Calculated properties

At the DFT (r2SCAN) level, Pt on Si's site in zinc-blende GeSi (space group F-43m) (ordered model, neutral) (remark: rough, as its electronic state depends on the k-points; rough, as an atom is too loosely held to be harmonic) shows a spring constant for stretching between platinum and the closest germanium atom of 9.5 eV/Å² and a bond-stretching force constant between platinum and each of its 2nd to 4th closest germanium atoms of 7.9 eV/Å².